DFT results

Compound, Space group, System, Theory, Remark, Result
RuCl2* → RuCl* + Cl* on Ru/Si-terminated RuSi(110) (CsCl-type) with 14.4 Si per nm² already adsorbed, -, 0.97 nm² surface supercell, rev-vdW-DF2, this method puts whole depositions too far uphill; the surface itself rearranges; an adsorbed state may be short-lived, reaction energy (each species adsorbed separately) -0.64 eV
corundum (aluminum(III) oxide), -, "substitutional Zn impurity at the Al site, total magnetic moment 1 μB for q = 0 and 0 μB for q = -1", DD-r2SCAN, -, transition level above valence band (0/-1) 1.99 eV; transition level below conduction band (0/-1) 8.16 eV
reaction Mo(CH2CHCH2)Cp(CO)2* → MoCp(CO)2* + CH2CHCH2* on Mo(321) precovered with 6.6 CO per nm², -, 1.67 nm² surface supercell, harmonic transition-state theory on optB88-vdW//rev-vdW-DF2, "the same calculation in rev-vdW-DF2 missed its lab check on clean surfaces' barriers; an adsorbate's ring lies on the surface, and has nearly left its metal; the barrier may be far too high, as the path may not begin at the reactant's lowest pose; the saddle is mainly another motion than the bond's breaking; may be too fast, as any rise to the separated fragments isn't counted", log10 of the forward rate constant in s⁻¹ (200 °C) 5.7; log10 of the forward rate constant in s⁻¹ (300 °C) 7.0; log10 of the forward rate constant in s⁻¹ (400 °C) 8.0
cubic hafnium(III) nitride, No. 225, "Pd diffusing by the vacancy mechanism, on the N sublattice, in a pair with one N vacancy", r²SCAN, this method missed its lab check, activation energy of diffusion at a fixed vacancy concentration 3.26 eV
gaseous Cr(CO)4(NCMe)⁺, -, "quartet, cation of: (acetonitrile)tetracarbonylchromium", ωB97M-V//ωB97X-D3(BJ), a ground state's spin is unsure, electronic energy of the doublet relative to the quartet 0.16 eV
F_O in amorphous In-Zn oxide (In:Zn = 1:3), -, "on a fourfold-coordinated O site with Zn (1.95, 1.98, 2.01 Å) and In (2.22 Å) neighbors in the pristine host", DD-PBE0, a learned potential made the glass; not checked against measurements; one site in one model, "Fermi level, counted upwards from the conduction band minimum, at which the ion takes two electrons and parts into a neutral O vacancy and a distant ion (charge +1) 0.35 eV"
CHOH adsorbed on Ir(111) precovered with 1.9 hfac per nm², -, "1.61 nm² cell, hfac: hexafluoroacetylacetonate", r2SCAN+rVV10//rev-vdW-DF2, the same calculation in rev-vdW-DF2 missed its lab check on clean surfaces; the clean surface's cell may differ in width, change in adsorption energy from the clean surface (positive if weaker) -0.21 eV
"hydroxylated α-cristobalite SiO2(101) (single silanols, 4.9 OH/nm²)", -, "Se atom (in C5H14OSbSeSi; bonded to Si and Sb) of the adsorbed product of the step O-Sb(OEt)2* + Se(SiMe3)2 → O-Sb(OEt)(Se(SiMe3))* + SiMe3(OEt) (earlier: Sb(OEt)3 binds at O-H and loses OEt as EtOH), adsorption density 0.61 nm⁻²", r2SCAN ΔSCF on r2SCAN+rVV10 geometries, "its lab check passed, but had no case like this; its calibration, in a metal, may not carry over; the product may have lower forms; less sure, as electrons probably drifted into a level that the hole pulls down", "core-level Se 3d5/2 binding energy (from the vacuum level of the adsorbate-free surface, calibrated to one measured line) 59.86 eV"